Simulation summary

WPb2 in P6222, -1% biaxial strain in the (0001) plane by PBEsol => density of states within about 0.2 eV of the Fermi energy 0.595 states/eV per atom, E(ε) − E(0) 1.809 meV/atom, average in-plane stress (σ_xx + σ_yy)/2 (tensile > 0) -1.564 GPa
Ni3PdFe2Mn2 in No. 47, +1.5% strain applied along the [010] axis by PBEsol => density of states within about 0.2 eV of the Fermi energy 1.082 states/eV per atom, spin polarisation in the vicinity of the Fermi level -48.30 %, largest atomic spin magnetic moment 3.227 Bohr magnetons
Pb2Pt in No. 139 by PBE+D3(BJ) => density of states within about 0.2 eV of the Fermi energy 0.606 states/eV per atom, average band velocity magnitude at E_F 7.501 10⁵ m/s, shear modulus (VRH average) 11.41 GPa, aggregate Young's modulus Y (VRH) 32.08 GPa, elastic tensor component C11 83.43 GPa, elastic tensor component C12 57.69 GPa
NiAs-type molybdenum mononitride in No. 194 by optB88-vdW => density of states within about 0.2 eV of the Fermi energy 0.489 states/eV per atom, average band velocity magnitude at E_F 6.681 10⁵ m/s
B2 MgLi in Pm-3m by PBEsol => density of states within about 0.2 eV of the Fermi energy 0.415 states/eV per atom, average band velocity magnitude at E_F 9.180 10⁵ m/s
B2NSb in No. 156 by PBEsol => density of states within about 0.2 eV of the Fermi energy 0.251 states/eV per atom, average band velocity magnitude at E_F 4.180 10⁵ m/s
AgInO in No. 123 by LDA => density of states within about 0.2 eV of the Fermi energy 0.227 states/eV per atom, average band velocity magnitude at E_F 5.620 10⁵ m/s, elastic tensor component C11 91.34 GPa, elastic tensor component C12 85.77 GPa, elastic tensor component C13 83.18 GPa, elastic tensor component C33 204.3 GPa
PdIrSi2 in No. 26 by PBEsol => density of states within about 0.2 eV of the Fermi energy 0.203 states/eV per atom
NiCo3Mn in No. 160 by r²SCAN => density of states within about 0.2 eV of the Fermi energy 0.900 states/eV per atom, spin polarisation in the vicinity of the Fermi level -56.36 %, largest atomic spin magnetic moment 2.838 Bohr magnetons
BiSbTe3 in No. 8 by PBE+D3(BJ) (remark: doubtful) => density of states within about 0.2 eV of the Fermi energy 0.049 states/eV per atom
Sn3Ge6Si in No. 160, +1% (0001) biaxial strain, out-of-plane dimension fixed by TPSS => density of states within about 0.2 eV of the Fermi energy 0.044 states/eV per atom
InAsS4, nanosheet by revPBE (remark: doubtful: the average over energy may be far from the value at the Fermi level itself, and can even change the other way) => density of states within about 0.2 eV of the Fermi energy 0.402 states/eV per atom
NiCoO3 in No. 148 by PBEsol => density of states within about 0.2 eV of the Fermi energy 0.435 states/eV per atom, spin polarisation in the vicinity of the Fermi level 79.16 %, largest atomic spin magnetic moment 0.754 Bohr magnetons
TaWS4 in No. 187, under 1.5 GPa pressure by LDA => density of states within about 0.2 eV of the Fermi energy 0.392 states/eV per atom
ZrTaC2 in Pmm2 by PBEsol => density of states within about 0.2 eV of the Fermi energy 0.681 states/eV per atom, average band velocity magnitude at E_F 3.147 10⁵ m/s
manganese in No. 225 by LDA => density of states within about 0.2 eV of the Fermi energy 1.393 states/eV per atom, average band velocity magnitude at E_F 4.303 10⁵ m/s, shear modulus (VRH average) 148.2 GPa, aggregate Young's modulus Y (VRH) 389.2 GPa, elastic tensor component C11 474.5 GPa, elastic tensor component C12 283.9 GPa; vs lab value: Mn (I-43m): shear modulus 76.4 GPa, Young's modulus 201.6 GPa (298 K)
MnHf3 in No. 123 by r²SCAN => density of states within about 0.2 eV of the Fermi energy 1.126 states/eV per atom, average band velocity magnitude at E_F 2.968 10⁵ m/s
SnRu3C in No. 221 by r²SCAN => density of states within about 0.2 eV of the Fermi energy 0.280 states/eV per atom
fluorite-type Ga2Pt by PBEsol => density of states within about 0.2 eV of the Fermi energy 0.382 states/eV per atom, average band velocity magnitude at E_F 10.58 10⁵ m/s
HfTiCN in No. 119 by r²SCAN => density of states within about 0.2 eV of the Fermi energy 0.288 states/eV per atom
WZrS3Se in P3m1, at 4 GPa by PBEsol => density of states within about 0.2 eV of the Fermi energy 0.281 states/eV per atom
Ag2La in No. 74, +3% (010) biaxial strain, out-of-plane dimension fixed by PBEsol => density of states within about 0.2 eV of the Fermi energy 0.900 states/eV per atom, E(ε) − E(0) 22.37 meV/atom, average in-plane stress (σ_xx + σ_yy)/2 (tensile > 0) 4.745 GPa
MnCo4Ni3 in P-4m2, +1.6% biaxial strain in the (100) plane by PBEsol => density of states within about 0.2 eV of the Fermi energy 1.172 states/eV per atom, spin polarisation in the vicinity of the Fermi level -35.67 %, largest atomic spin magnetic moment 2.746 Bohr magnetons, E(ε) − E(0) 3.742 meV/atom, average in-plane stress (σ_xx + σ_yy)/2 (tensile > 0) 3.580 GPa
VCaBaO4 in No. 107 by PBEsol (remark: doubtful: the k-mesh, or the interpolation on it, may be too coarse) => density of states within about 0.2 eV of the Fermi energy 0.364 states/eV per atom
WMo3N4 in Fmm2, +1.6% uniaxial strain along [010], other dimensions held by PBEsol => density of states within about 0.2 eV of the Fermi energy 0.563 states/eV per atom, E(ε) − E(0) 4.853 meV/atom, uniaxial stress (tension positive) 9.782 GPa
PdCoSi4 in R-3m, at 10 GPa by WC => density of states within about 0.2 eV of the Fermi energy 0.172 states/eV per atom
MoPI in P-6m2 by rVV10 => density of states within about 0.2 eV of the Fermi energy 0.726 states/eV per atom
Co2RhTa in No. 123 by PBE => density of states within about 0.2 eV of the Fermi energy 0.803 states/eV per atom, average band velocity magnitude at E_F 3.197 10⁵ m/s
PtNiSi in I-4m2 by PBEsol => density of states within about 0.2 eV of the Fermi energy 0.507 states/eV per atom, average band velocity magnitude at E_F 5.688 10⁵ m/s
Hg2SSe in No. 166, at the lattice parameters of Pb2SSe by PBE => density of states within about 0.2 eV of the Fermi energy 0.546 states/eV per atom, average band velocity magnitude at E_F 4.147 10⁵ m/s
Ni6Ge2P in P-62m, at 4 GPa by LDA => density of states within about 0.2 eV of the Fermi energy 0.210 states/eV per atom
NbTaC in No. 156, +1.5% (10-10) biaxial strain by PBEsol (remark: doubtful: the k-mesh, or the interpolation on it, may be too coarse) => density of states within about 0.2 eV of the Fermi energy 0.282 states/eV per atom